Computed values

1. Sr2IrH4 (space group I4/mmm): r2SCAN calculated VBM–CBM gap 0.00 eV
2. rhombohedral sodium tantalum niobium oxide Na2TaNbO6 (space group R3): DD-r2SCANH with spin-orbit coupling calculated VBM–CBM gap 4.96 eV
3. orthorhombic LuAlGeO5 (space group Pbam): r2SCAN electron effective mass for density of states calculations 0.45 m0, minimum directional electron effective mass 0.43 m0, heaviest principal electron mass 0.50 m0, energy separation to the next conduction band at the CBM 1.00 eV, hole density-of-states effective mass 7.56 m0, m_h* along the lightest direction 4.58 m0
4. tetragonal barium actinium telluride BaAcTe2 (space group P4/mmm): r2SCAN+rVV10 transparency bandwidth above the lowest plasmon energy 1.32 eV, hyperbolic bandwidth 0.00 eV, metric chroma (C*) 20, color coordinate L* 37, a* (redness/greenness) -1, color coordinate b* -20
5. tetragonal Y-Cu-In compound Y2Cu2In (space group P4/mbm): a learned potential, quasi-harmonic to first order, on a structure that the potential relaxed and DFT didn't mean linear thermal expansivity at 300 K calculated with a machine-learned force field (MLFF) 12.8 10⁻⁶/K, mean linear thermal expansion coefficient from 300 to 1000 K predicted by a machine-learning potential 13.1 10⁻⁶/K, average Grüneisen parameter at 300 K from a machine-learning potential 1.56, thermal pressure coefficient at 300 K from a machine-learning potential 2.98 MPa/K, axial thermal expansivity along a at T = 300 K using a machine-learned force field 14.7 10⁻⁶/K, coefficient of thermal expansion in the b direction at 300 K calculated with a machine learning interatomic potential 14.7 10⁻⁶/K
6. tetragonal lithium mercury chloride Li2HgCl2 (space group I4/mmm): r2SCAN+rVV10 with independent particles and HSE06's gap, where absorption reaches 1 per μm (remark: by direct transitions alone, 1.65 eV above the indirect gap) optical absorption edge taken at α = 1 μm⁻¹ 3.40 eV
7. K2Ge3O7 (space group C2/c): HSE06 calculated E_g^dir 4.81 eV
8. tetragonal strontium lead sulfide SrPbS2 (space group P4/mmm): r2SCAN calculated VBM–CBM gap 1.21 eV